Computed values

compound  symmetry  system  method  remark  result
SrPdPt  No. 74  -  AM05  -  density of states N(E) averaged over approximately EF ± 0.4 eV 0.525 states/eV per atom
FeCu4Al5  No. 123  Co(Fe) defect, 1 in every 4 substituted  r²SCAN  -  density of states N(E) averaged over approximately EF ± 0.4 eV 0.252 states/eV per atom
HfMoCN  No. 156  Zr(Hf) defect, 1 in every 9 substituted  PBE  -  density of states N(E) averaged over approximately EF ± 0.4 eV 0.375 states/eV per atom
Si3C  No. 115  -  r2SCAN+rVV10  -  density of states N(E) averaged over approximately EF ± 0.4 eV 0.099 states/eV per atom
Ta4CN  P-3m1  neutral N vacancy, 24-atom cell  SCAN  -  density of states N(E) averaged over approximately EF ± 0.4 eV 0.488 states/eV per atom
LiCo3Fe3Ge4  No. 160  -  PBEsol  -  density of states N(E) averaged over approximately EF ± 0.4 eV 0.851 states/eV per atom; spin polarisation of the electronic states near the Fermi level -36.82 %; maximum local spin moment 1.888 μB
Ba2ZrNbO6  P4/mmm  -  LAK  -  density of states N(E) averaged over approximately EF ± 0.4 eV 0.211 states/eV per atom
Ta2NbCr3N6  No. 157  -  SCAN  -  density of states N(E) averaged over approximately EF ± 0.4 eV 0.438 states/eV per atom; spin polarisation of the electronic states near the Fermi level 2.68 %; maximum local spin moment 2.197 μB
ordered Ba0.5Sr0.5Hf3O6  No. 160  -  PBEsol  -  density of states N(E) averaged over approximately EF ± 0.4 eV 0.472 states/eV per atom
HfTi3Si8  Amm2  In substituting for Si (next to 2 Hf, 6 Si and 4 Ti), 12.5% In  PBE  -  density of states N(E) averaged over approximately EF ± 0.4 eV 0.314 states/eV per atom
praseodymium aluminate (PrAlO3)  No. 167  -  PBE  doubtful  density of states N(E) averaged over approximately EF ± 0.4 eV 1.019 states/eV per atom; spin polarisation of the electronic states near the Fermi level 100 %
Si8CGe7  Amm2  Sb substituting for Ge (site 2 of 4), 7.14% Sb  r²SCAN  -  density of states N(E) averaged over approximately EF ± 0.4 eV 0.067 states/eV per atom
AuAg  No. 166  -  rSCAN  -  density of states N(E) averaged over approximately EF ± 0.4 eV 0.269 states/eV per atom
Au2In3Sb  No. 160  -  PBEsol  doubtful  density of states N(E) averaged over approximately EF ± 0.4 eV 0.317 states/eV per atom
ordered Ta0.75Nb0.25C  No. 187  neutral V(Ta) defect (site 2 of 2), supercell of 32 atoms  LDA  doubtful  density of states N(E) averaged over approximately EF ± 0.4 eV 0.310 states/eV per atom
δ-molybdenum mononitride  No. 186  O(N) defect (site 2 of 2), 4.17% O-doped  LDA  -  density of states N(E) averaged over approximately EF ± 0.4 eV 0.386 states/eV per atom